| Compound | Space group | Case | Method | Remark | Result |
|---|---|---|---|---|---|
| Mg2Eu | P63/mmc | (10-10) surface, 5.4 Å film | DFT-PBEsol | doubtful | density of states within about 0.2 eV of the Fermi level 1.260 states/eV per atom |
| WAlO4(100) surface | Cmmm | d_slab = 15.9 Å | DFT-HSE06 | - | density of states within about 0.2 eV of the Fermi level 0.065 states/eV per atom |
| TiNbWAl | F-43m | - | DFT-r2SCAN | - | density of states within about 0.2 eV of the Fermi level 0.298 states/eV per atom; mean Fermi velocity 2.069 10⁵ m/s |
| InAlAsSb | Pmmn | (100) surface, 12.5 Å film | DFT-HSE06 | doubtful | density of states within about 0.2 eV of the Fermi level 0.258 states/eV per atom |
| Ti4NbGa3(101) surface | I4/mcm | d_slab = 11.2 Å | DFT-HSE06 | - | density of states within about 0.2 eV of the Fermi level 0.466 states/eV per atom; spin polarisation near the Fermi level -4.65 %; largest spin moment on one atom 1.223 μB |
| Ta8V | I4/mmm | (100) surface, 9.7 Å film | r2SCAN+SOC | - | density of states within about 0.2 eV of the Fermi level 0.866 states/eV per atom |
| Zr3Fe2Cu(101) surface | P4/mmm | d_slab = 8.9 Å | DFT-HSE06 | - | density of states within about 0.2 eV of the Fermi level 0.488 states/eV per atom |
| NbPd2(010) surface | Immm | d_slab = 7.8 Å | HSE03 | - | density of states within about 0.2 eV of the Fermi level 0.687 states/eV per atom |
| TaMoNiAl | F-43m | (110) surface, 8.7 Å film | DFT-r2SCAN | - | density of states within about 0.2 eV of the Fermi level 0.679 states/eV per atom |
| ZrSnS2Se2 | Cm | - | DFT (LDA) | - | density of states within about 0.2 eV of the Fermi level 0.222 states/eV per atom |
| LaCrOSe2(010) surface | C2/m | d_slab = 5.8 Å | DFT-PBEsol | - | density of states within about 0.2 eV of the Fermi level 0.244 states/eV per atom; spin polarisation near the Fermi level 78.85 %; largest spin moment on one atom 3.355 μB |
| Ti3In3Al2 | - | (10-10) film, about 13 Å thick (on the ordered crystal's own axes), with Rh for the outermost Al | SOGGA | doubtful: the average over energy may be far from the value at the Fermi level itself, and can even change the other way | density of states within about 0.2 eV of the Fermi level 0.802 states/eV per atom |
| Ba5Sr2(11-20) surface | R-3m | d_slab = 6.8 Å | DFT-PBEsol | - | density of states within about 0.2 eV of the Fermi level 1.333 states/eV per atom |
| Ir2In5 | - | (001) thin film, thickness t ≈ 11 Å | DFT-HSE06 | - | density of states within about 0.2 eV of the Fermi level 0.293 states/eV per atom |
| Pd4In3Al | P4/mmm | - | DFT-HSE06 | - | density of states within about 0.2 eV of the Fermi level 0.265 states/eV per atom |
| LaPt2B2C(100) surface | I4/mmm | d_slab = 7.7 Å | r2SCAN+SOC | - | density of states within about 0.2 eV of the Fermi level 0.433 states/eV per atom |
| Ti2Co | I4/mcm | - | r2SCAN+rVV10 | - | density of states within about 0.2 eV of the Fermi level 1.126 states/eV per atom |
| Sc6IrAg5(010) surface | Cmmm | d_slab = 21.4 Å | MVS | - | density of states within about 0.2 eV of the Fermi level 0.763 states/eV per atom |
| PtCu2Al2 | P3m1 | (11-20) surface, 8.1 Å film | r2SCAN+SOC | - | density of states within about 0.2 eV of the Fermi level 0.404 states/eV per atom |
| CoPtNi3(110) surface | I4mm | d_slab = 3.6 Å | DFT-PBEsol | - | density of states within about 0.2 eV of the Fermi level 1.574 states/eV per atom; spin polarisation near the Fermi level -62.90 %; largest spin moment on one atom 1.946 μB |
| Nb4WSi3(100) surface | I4/mcm | d_slab = 9.9 Å | DFT-r2SCAN | - | density of states within about 0.2 eV of the Fermi level 0.690 states/eV per atom |
| FeCu2Al4(0001) surface | R-3m | d_slab = 6.6 Å | DFT-PBEsol | - | density of states within about 0.2 eV of the Fermi level 0.447 states/eV per atom; spin polarisation near the Fermi level 16.00 %; largest spin moment on one atom 0.585 μB |
| Mg6Ga5Al(001) surface | Immm | d_slab = 12.8 Å | DFT-r2SCAN | - | density of states within about 0.2 eV of the Fermi level 0.351 states/eV per atom |
| BaMnCoP2(100) surface | I-4m2 | d_slab = 5.7 Å | r2SCAN+rVV10 | doubtful | density of states within about 0.2 eV of the Fermi level 0.370 states/eV per atom; spin polarisation near the Fermi level 8.06 %; largest spin moment on one atom 3.561 μB |
| MgAg5Ga6(010) surface | C2/m | d_slab = 4.4 Å | DFT-r2SCAN | doubtful | density of states within about 0.2 eV of the Fermi level 0.491 states/eV per atom |
| Ga4AlN2P3 | R3m | - | DFT-HSE06 | - | density of states within about 0.2 eV of the Fermi level 0.020 states/eV per atom |
| Sc4ZrRu5 | P4/mmm | - | DFT-PBEsol | - | density of states within about 0.2 eV of the Fermi level 0.781 states/eV per atom |
| ScNbGe | - | (001) film, about 7 Å thick (on the ordered crystal's own axes), with La for the outermost Sc | DFT-PBEsol | - | density of states within about 0.2 eV of the Fermi level 0.948 states/eV per atom |
| Hf4Zr3Ti(110) surface | Pmn21 | d_slab = 10.6 Å | DFT-PBEsol | - | density of states within about 0.2 eV of the Fermi level 1.358 states/eV per atom |
| Mg2Pd2In3 | C2/m | - | r2SCAN+SOC | - | density of states within about 0.2 eV of the Fermi level 0.266 states/eV per atom |
| Mg3Pd2Ag3(10-10) surface | P-62m | d_slab = 6.3 Å | DFT-PBEsol | doubtful | density of states within about 0.2 eV of the Fermi level 0.344 states/eV per atom |
| Fe3Co2Pt4Ni(110) surface | Pmm2 | d_slab = 8.6 Å | DFT-PBEsol | - | density of states within about 0.2 eV of the Fermi level 0.986 states/eV per atom; spin polarisation near the Fermi level -57.53 %; largest spin moment on one atom 3.061 μB |